DFT results

Compound & Symmetry & System & Functional & Remark & C$_{Q}$(¹⁷O) [MHz] & Voronoi spin population of the atom [electrons] \\
\hline
monoclinic HfO2 & P21/c & Si on Hf's site next to Sn on Hf's site, charge -1, spin 1/2, about C1 symmetry, nucleus: O with 3 Hf at 2.14 to 2.27 Å and 1 Sn at 2.33 Å, 2.33 Å from the atom with the most spin & r²SCAN on HSE06 geometries & this charge is never the stable one & 1.12 & 0.101 \\